Relaxed structures from a DFT study of Cu(cyclo[CH2CH2CHCHCH2CHCHCH]) adsorbed on Al/Cu-terminated θ-CuAl2(101)

They can include metastable forms and reference structures, such as a clean host or a free molecule. Learned potentials proposed many of the starting structures, and made any amorphous part.

A slab (Al48C8Cu25H11), relaxed in rev-vdW-DF2 with the first 30 atoms held:
92
Lattice="12.0884 0 0 -3.0221 11.6434 0 0 0 25" pbc="T T F"
Al 3.979 2.763 6
Al 10.023 2.763 6
Al 0.957 6.644 6
Al 7.001 6.644 6
Al -2.065 10.525 6
Al 3.979 10.525 6
Cu 0 1.254 6.348
Cu 6.044 1.254 6.348
Cu 3.022 5.135 6.348
Cu 9.066 5.135 6.348
Cu 0 9.016 6.348
Cu 6.044 9.016 6.348
Al 0.957 3.626 6.696
Al 7.001 3.626 6.696
Al 3.979 7.507 6.696
Al 10.023 7.507 6.696
Al 0.957 11.388 6.696
Al 7.001 11.388 6.696
Al 2.065 1.235 7.896
Al 8.11 1.235 7.896
Al -0.957 5.116 7.896
Al 5.088 5.116 7.896
Al 2.065 8.997 7.896
Al 8.11 8.997 7.896
Cu 3.022 3.607 8.244
Cu 9.066 3.607 8.244
Cu 0 7.488 8.244
Cu 6.044 7.488 8.244
Cu 3.022 11.369 8.244
Cu 9.066 11.369 8.244
Al 5.064 2.071 8.591
Al 11.106 2.076 8.588
Al 2.069 5.965 8.63
Al 8.079 5.96 8.593
Al -0.981 9.838 8.588
Al 5.067 9.844 8.586
Al 0.945 3.56 9.732
Al 7.029 3.556 9.734
Al 10.04 7.442 9.758
Al 4.005 7.472 9.785
Al 0.961 11.328 9.752
Al 7.014 11.326 9.762
Cu 3 2.031 10.132
Cu 9.058 2.03 10.141
Cu 2.991 9.824 10.122
Cu 9.044 9.799 10.149
Cu -0.001 5.922 10.159
Cu 6.026 5.948 10.204
Al 4.029 4.404 10.386
Al 0.954 0.482 10.5
Al 7.003 0.501 10.507
Al 10.041 4.361 10.492
Al 0.931 8.288 10.485
Al 6.996 8.264 10.515
Al 8.092 5.858 11.596
Al 5.012 9.773 11.637
Al 5.024 1.966 11.68
Al 11.066 1.998 11.666
Al 2.017 5.914 11.706
Al -1.024 9.75 11.669
Cu 3.024 0.401 12.021
Cu 9.091 0.41 12.035
Cu 6.08 4.24 11.976
Cu -0.001 4.312 12.031
Cu 2.98 8.217 11.974
Cu 9.079 8.177 12.034
Al 1.604 2.49 12.281
Al 7.738 2.491 12.335
Al 1.659 10.287 12.349
Al 7.693 10.259 12.348
Al -1.367 6.393 12.352
Al 4.739 6.505 12.39
Cu 3.621 4.125 12.775
H 7.323 6.763 14.198
C 5.179 6.711 14.401
H 5.212 7.814 14.48
H 5.853 2.694 14.696
C 6.524 6.184 14.685
H 2.276 4.863 14.778
H 3.209 2.773 14.897
C 3.366 4.856 14.893
C 3.921 3.601 14.997
H 3.154 6.95 15.026
C 3.96 6.218 15.198
H 8.02 4.933 15.398
C 6.942 5.124 15.408
C 5.262 3.153 15.51
H 5.04 2.319 16.201
C 6.131 4.179 16.258
H 4.181 6.268 16.281
H 6.837 3.603 16.875
H 5.499 4.729 16.971

A slab (Al48C8Cu25H11), relaxed in rev-vdW-DF2 with the first 30 atoms held:
92
Lattice="12.0884 0 0 -3.0221 11.6434 0 0 0 25" pbc="T T F"
Al 3.979 2.763 6
Al 10.023 2.763 6
Al 0.957 6.644 6
Al 7.001 6.644 6
Al -2.065 10.525 6
Al 3.979 10.525 6
Cu 0 1.254 6.348
Cu 6.044 1.254 6.348
Cu 3.022 5.135 6.348
Cu 9.066 5.135 6.348
Cu 0 9.016 6.348
Cu 6.044 9.016 6.348
Al 0.957 3.626 6.696
Al 7.001 3.626 6.696
Al 3.979 7.507 6.696
Al 10.023 7.507 6.696
Al 0.957 11.388 6.696
Al 7.001 11.388 6.696
Al 2.065 1.235 7.896
Al 8.11 1.235 7.896
Al -0.957 5.116 7.896
Al 5.088 5.116 7.896
Al 2.065 8.997 7.896
Al 8.11 8.997 7.896
Cu 3.022 3.607 8.244
Cu 9.066 3.607 8.244
Cu 0 7.488 8.244
Cu 6.044 7.488 8.244
Cu 3.022 11.369 8.244
Cu 9.066 11.369 8.244
Al 5.08 2.084 8.589
Al 11.117 2.084 8.591
Al 2.042 5.962 8.586
Al 8.086 5.954 8.58
Al -1.006 9.831 8.615
Al 5.07 9.844 8.602
Al 10.05 7.426 9.716
Al 6.99 11.342 9.739
Al 0.976 3.559 9.76
Al 7.025 3.563 9.764
Al 3.984 7.44 9.76
Al 0.964 11.33 9.763
Cu 3.033 2.05 10.138
Cu 9.061 2.041 10.144
Cu -0.011 5.911 10.146
Cu 2.987 9.801 10.139
Cu 6.026 5.918 10.15
Cu 9.005 9.833 10.235
Al 1.028 0.537 10.354
Al 6.987 0.52 10.476
Al 3.982 4.379 10.505
Al 10.05 4.355 10.496
Al 0.956 8.241 10.518
Al 7.001 8.243 10.497
Al 8.069 5.811 11.628
Al -0.994 9.761 11.647
Al 4.982 9.777 11.626
Al 5.032 1.997 11.665
Al 11.074 1.974 11.675
Al 2.011 5.87 11.658
Cu 9.138 8.083 11.933
Cu 9.041 0.423 11.989
Cu 0.031 4.275 12.032
Cu 6.053 4.297 12.037
Cu 3.03 8.176 12.032
Cu 3.054 0.424 12.056
Al 1.696 2.522 12.316
Al 4.663 6.382 12.345
Al 1.678 10.275 12.347
Al 7.695 2.508 12.354
Al -1.349 6.322 12.355
Al 7.515 10.15 12.48
Cu 0.52 0.127 12.695
H 7.521 8.275 14.231
H 10.136 0.96 14.41
C 7.604 9.362 14.403
H 9.656 8.826 14.672
C -2.395 10.932 14.78
H -1.301 10.854 14.763
C 0.126 0.567 14.887
H 0.88 1.362 14.911
H 5.502 9.17 14.888
C 8.982 9.623 15.027
C 6.381 9.782 15.124
C 10.826 1 15.275
H 10.885 2.066 15.544
C 6.179 10.787 15.998
H 8.919 9.489 16.127
C 10.177 0.204 16.44
H 5.168 10.881 16.405
H 9.634 0.921 17.071
H 7.948 11.432 17.086

A slab (Al48C8Cu25H11), relaxed in rev-vdW-DF2 with the first 30 atoms held:
92
Lattice="12.0884 0 0 -3.0221 11.6434 0 0 0 25" pbc="T T F"
Al 3.979 2.763 6
Al 10.023 2.763 6
Al 0.957 6.644 6
Al 7.001 6.644 6
Al -2.065 10.525 6
Al 3.979 10.525 6
Cu 0 1.254 6.348
Cu 6.044 1.254 6.348
Cu 3.022 5.135 6.348
Cu 9.066 5.135 6.348
Cu 0 9.016 6.348
Cu 6.044 9.016 6.348
Al 0.957 3.626 6.696
Al 7.001 3.626 6.696
Al 3.979 7.507 6.696
Al 10.023 7.507 6.696
Al 0.957 11.388 6.696
Al 7.001 11.388 6.696
Al 2.065 1.235 7.896
Al 8.11 1.235 7.896
Al -0.957 5.116 7.896
Al 5.088 5.116 7.896
Al 2.065 8.997 7.896
Al 8.11 8.997 7.896
Cu 3.022 3.607 8.244
Cu 9.066 3.607 8.244
Cu 0 7.488 8.244
Cu 6.044 7.488 8.244
Cu 3.022 11.369 8.244
Cu 9.066 11.369 8.244
Al 5.088 2.09 8.588
Al 11.116 2.087 8.585
Al 2.052 5.956 8.584
Al 8.13 5.989 8.597
Al -1.033 9.818 8.615
Al 5.067 9.843 8.584
Al 0.958 11.328 9.743
Al 6.974 11.342 9.723
Al 0.985 3.547 9.754
Al 7.033 3.575 9.76
Al 3.993 7.437 9.758
Al 10.053 7.462 9.853
Cu 9.062 2.041 10.134
Cu 3.048 2.055 10.128
Cu 0.002 5.89 10.127
Cu 2.977 9.796 10.117
Cu 6.048 5.934 10.154
Al 1.04 0.553 10.329
Cu 8.998 9.841 10.331
Al 6.947 0.547 10.461
Al 10.09 4.311 10.461
Al 3.996 4.391 10.498
Al 0.981 8.211 10.514
Al 7.044 8.236 10.529
Al 8.131 5.814 11.568
Al -0.913 9.779 11.582
Al 4.968 9.779 11.552
Al 11.064 1.914 11.71
Al 5.025 2.027 11.684
Al 2.011 5.856 11.656
Cu 3.083 0.43 12.039
Cu 8.96 0.45 11.968
Cu 0.055 4.215 12.025
Cu 6.074 4.322 12.036
Cu 3.038 8.171 12.027
Cu 9.232 8.164 12.211
Al 1.72 2.494 12.315
Al -1.33 6.208 12.313
Al 4.659 6.371 12.349
Al 1.72 10.289 12.327
Al 7.692 2.533 12.356
Al 7.443 10.243 12.451
Cu -2.488 11.623 12.618
H 7.877 7.317 14.182
H 6.227 8.928 14.229
C 8.239 8.346 14.319
C 7.216 9.402 14.325
C 9.582 8.469 14.581
H -0.934 11.602 14.568
H 10.047 0.662 14.698
H 0.314 1.374 14.718
H 10.128 7.528 14.7
C -1.898 11.094 14.692
C 0.053 0.311 14.809
H -0.644 9.414 14.828
C -1.694 9.643 15.081
C 10.756 0.11 15.343
C 7.231 10.331 15.554
H 6.199 10.409 15.933
H -1.725 9.603 16.191
H 10.73 0.645 16.313
H 7.813 9.849 16.36

A slab (Al48C8Cu25H11), relaxed in rev-vdW-DF2 with the first 30 atoms held:
92
Lattice="12.0884 0 0 -3.0221 11.6434 0 0 0 25" pbc="T T F"
Al 3.979 2.763 6
Al 10.023 2.763 6
Al 0.957 6.644 6
Al 7.001 6.644 6
Al -2.065 10.525 6
Al 3.979 10.525 6
Cu 0 1.254 6.348
Cu 6.044 1.254 6.348
Cu 3.022 5.135 6.348
Cu 9.066 5.135 6.348
Cu 0 9.016 6.348
Cu 6.044 9.016 6.348
Al 0.957 3.626 6.696
Al 7.001 3.626 6.696
Al 3.979 7.507 6.696
Al 10.023 7.507 6.696
Al 0.957 11.388 6.696
Al 7.001 11.388 6.696
Al 2.065 1.235 7.896
Al 8.11 1.235 7.896
Al -0.957 5.116 7.896
Al 5.088 5.116 7.896
Al 2.065 8.997 7.896
Al 8.11 8.997 7.896
Cu 3.022 3.607 8.244
Cu 9.066 3.607 8.244
Cu 0 7.488 8.244
Cu 6.044 7.488 8.244
Cu 3.022 11.369 8.244
Cu 9.066 11.369 8.244
Al 5.064 2.071 8.591
Al 11.107 2.076 8.588
Al 2.069 5.964 8.63
Al 8.078 5.96 8.592
Al -0.98 9.838 8.588
Al 5.067 9.843 8.587
Al 0.945 3.56 9.732
Al 7.029 3.555 9.732
Al 10.04 7.442 9.758
Al 4.005 7.471 9.786
Al 0.962 11.328 9.752
Al 7.015 11.325 9.762
Cu 3 2.032 10.134
Cu 9.059 2.029 10.14
Cu 2.991 9.822 10.123
Cu 9.045 9.799 10.15
Cu 0 5.921 10.159
Cu 6.026 5.948 10.206
Al 4.03 4.404 10.384
Al 0.955 0.481 10.499
Al 7.006 0.496 10.506
Al 10.042 4.36 10.492
Al 0.933 8.286 10.485
Al 6.996 8.264 10.515
Al 8.093 5.858 11.594
Al 5.011 9.77 11.641
Al 5.029 1.962 11.674
Al 11.064 1.997 11.666
Al 2.016 5.909 11.71
Al -1.022 9.749 11.668
Cu 3.025 0.401 12.021
Cu 9.091 0.407 12.035
Cu 6.082 4.237 11.973
Cu -0.003 4.311 12.032
Cu 2.981 8.214 11.976
Cu 9.079 8.176 12.034
Al 1.598 2.484 12.281
Al 7.74 2.488 12.333
Al 1.66 10.285 12.349
Al 7.693 10.257 12.348
Al -1.367 6.392 12.352
Al 4.732 6.495 12.393
Cu 3.624 4.106 12.769
H 7.322 6.748 14.19
C 5.179 6.684 14.405
H 5.208 7.787 14.493
H 5.871 2.661 14.675
C 6.529 6.161 14.677
H 2.288 4.819 14.783
H 3.231 2.732 14.885
C 3.379 4.815 14.892
C 3.94 3.562 14.988
H 3.157 6.908 15.041
C 3.967 6.179 15.204
H 8.034 4.91 15.37
C 6.955 5.097 15.389
C 5.284 3.118 15.493
H 5.068 2.282 16.184
C 6.155 4.144 16.239
H 4.194 6.222 16.286
H 6.868 3.567 16.848
H 5.526 4.688 16.961

A slab (Al48C8Cu25H11), relaxed in rev-vdW-DF2 with the first 30 atoms held:
92
Lattice="12.0884 0 0 -3.0221 11.6434 0 0 0 25" pbc="T T F"
Al 3.979 2.763 6
Al 10.023 2.763 6
Al 0.957 6.644 6
Al 7.001 6.644 6
Al -2.065 10.525 6
Al 3.979 10.525 6
Cu 0 1.254 6.348
Cu 6.044 1.254 6.348
Cu 3.022 5.135 6.348
Cu 9.066 5.135 6.348
Cu 0 9.016 6.348
Cu 6.044 9.016 6.348
Al 0.957 3.626 6.696
Al 7.001 3.626 6.696
Al 3.979 7.507 6.696
Al 10.023 7.507 6.696
Al 0.957 11.388 6.696
Al 7.001 11.388 6.696
Al 2.065 1.235 7.896
Al 8.11 1.235 7.896
Al -0.957 5.116 7.896
Al 5.088 5.116 7.896
Al 2.065 8.997 7.896
Al 8.11 8.997 7.896
Cu 3.022 3.607 8.244
Cu 9.066 3.607 8.244
Cu 0 7.488 8.244
Cu 6.044 7.488 8.244
Cu 3.022 11.369 8.244
Cu 9.066 11.369 8.244
Al 5.086 2.096 8.609
Al 11.094 2.07 8.602
Al 2.031 5.949 8.572
Al 8.081 5.954 8.592
Al -0.986 9.846 8.589
Al 5.056 9.841 8.567
Al 3.948 7.474 9.662
Al 7.027 11.297 9.696
Al 0.963 3.575 9.771
Al 6.992 3.601 9.786
Al 10.034 7.447 9.757
Al 0.958 11.327 9.753
Cu 2.982 2.046 10.137
Cu 0.004 5.933 10.139
Cu 2.99 9.796 10.144
Cu 9.049 9.803 10.138
Cu 9.022 2.045 10.189
Cu 6.029 5.908 10.185
Al 10.109 4.389 10.38
Al 7.026 0.422 10.473
Al 0.953 0.489 10.512
Al 3.98 4.389 10.513
Al 0.931 8.28 10.5
Al 7.004 8.261 10.495
Al 5.018 1.974 11.55
Al 11.084 2.01 11.623
Al 8.118 5.914 11.573
Al 2.015 5.894 11.656
Al 5.013 9.675 11.673
Al -1.028 9.773 11.674
Cu 9.136 0.295 11.909
Cu 3.025 0.434 12.033
Cu 2.945 8.222 12.045
Cu 9.1 8.194 12.025
Cu 0.028 4.32 12.07
Al 4.679 6.603 12.145
Al 7.595 2.394 12.249
Cu 6.032 4.35 12.183
Al 1.653 2.508 12.349
Al -1.259 6.497 12.323
Al 7.711 10.206 12.367
Al 1.631 10.299 12.35
Cu 9.636 4.29 12.796
H 7.799 6.419 14.219
C 7.759 2.141 14.292
H 9.908 2.163 14.314
H 4.671 3.676 14.3
H 7.893 1.056 14.433
H 5.285 5.865 14.44
C 9.044 2.807 14.525
C 5.741 3.836 14.486
C 6.109 5.152 14.579
H 5.758 1.764 14.876
C 6.47 2.599 14.979
C 9.357 4.076 14.975
C 7.358 5.83 15.049
H 10.427 4.243 15.138
C 8.466 5.033 15.746
H 7.019 6.603 15.764
H 6.639 2.713 16.066
H 9.135 5.787 16.189
H 8.027 4.49 16.6
